First-principles data

ordered SrHf0.5Ti0.5O3 [Pmm2, #25] by DFT (PBEsol) → electron effective mass 1.49 mₑ
Bi5SbTe9, nanosheet, under an in-plane biaxial strain of +0.5% by r2SCAN+rVV10 → electron effective mass 0.11 mₑ
YSc2InN4 [R-3m, #166] by optB88-vdW → electron effective mass 0.40 mₑ
cotunnite (lead(II) chloride) [Pnma, #62], +2.25% biaxial strain parallel to (010), zero out-of-plane strain by DFT (r2SCAN) (remark: doubtful) → electron effective mass 1.16 mₑ
Ge2COS [Cc, #9] by MS2 → electron effective mass 0.35 mₑ
cubic hafnia by DFT (PBE) → electron effective mass 0.85 mₑ
quartz-type gallium orthoarsenate, ε = -2.4% along [11-20], all other strain components zero by DFT (PBEsol) → electron effective mass 0.41 mₑ
cubic CsGeI3 [Pm-3m] by TPSS → electron effective mass 0.11 mₑ
Sc5InN6 [Cmmm, #65], ε_biax = +0.75% in the (100) plane by optB88-vdW → electron effective mass 0.29 mₑ
ordered Mg0.25Zn0.75O [R3m, #160], ε_biax = -0.5% in the (10-10) plane by DFT (PBE) → electron effective mass 0.19 mₑ
MgZn6O7 [R3m, #160], +3% biaxial strain parallel to (0001), zero out-of-plane strain by PBEsol+D3(BJ) → electron effective mass 0.16 mₑ
InGaO3 [Cm, #8], ε_biax = +1.5% in the (100) plane by DFT (PBE) → electron effective mass 0.16 mₑ
InGa4N5 [R3m], +3% biaxial strain in the (0001) plane, other dimensions held by DFT (LDA) → electron effective mass 0.10 mₑ
InScAlAs3 [Imm2, #44] by DFT (PBEsol) → electron effective mass 0.15 mₑ
boron nitride [Fmm2, #42] by r2SCAN+rVV10 → electron effective mass 0.46 mₑ
SnHfO2S [P4/mmm, #123], at a pressure of 2 GPa by GLLB-SC → electron effective mass 0.16 mₑ
ZrSn2S3Se3 [Cm, #8] by DFT (LDA) (remark: doubtful: the gap is so narrow that the bands may be inverted) → electron effective mass 0.69 mₑ
germania [P63/mmc, #194] by DFT (PBE) → electron effective mass 0.31 mₑ
betaII-lithium orthovanadate, at a pressure of 6 GPa by DFT (PBE) (remark: doubtful) → electron effective mass 8.74 mₑ
ordered Sn0.5Ge0.5Se [P21/m, #11] by DFT (LDA) (remark: doubtful) → electron effective mass 0.19 mₑ
Cd3Zn3S5Se [P3m1, #156] by DFT (r2SCAN) → electron effective mass 0.17 mₑ
10H-zinc sulphide, uniaxially strained by -1.5% along [11-20] by GLLB-SC → electron effective mass 0.20 mₑ [experiment: unstrained ZnS (hexagonal (C6v)): electron mass = 0.28 m_e (single crystal)]
cubic perovskite cesium calcium fluoride by DFT (PBEsol) → electron effective mass 0.45 mₑ
Sr2ZrTiO6 [P4/mmm], at 15 GPa by DFT (r2SCAN) → electron effective mass 0.61 mₑ
ordered Zr0.5Ti0.5NBr [Pmm2, #25] by DFT (LDA) (remark: doubtful) → electron effective mass 0.37 mₑ
lithium indium oxide [I41/amd, #141] by DFT (LDA) → electron effective mass 0.29 mₑ
Cu2PbO2 [C2/c, #15] by mBJ → electron effective mass 0.45 mₑ
cubic perovskite calcium tin oxide, at a pressure of 1.5 GPa by RPBE → electron effective mass 0.23 mₑ
MgCdZnO3 [P3m1, #156], uniaxially strained by +0.75% along [1-100] by DFT (PBE) → electron effective mass 0.19 mₑ
Lu2Si2O7 [C2/m], +3% biaxial strain in the (001) plane by DFT (PBE) → electron effective mass 0.47 mₑ
Sc2GeSb2Se7 [P-3m1, #164], ε_biax = -1.5% in the (0001) plane by DFT (LDA) → electron effective mass 0.69 mₑ
ordered Ba0.25Sr0.75F2 [Pm-3m, #221] by DFT (PBEsol) → electron effective mass 0.51 mₑ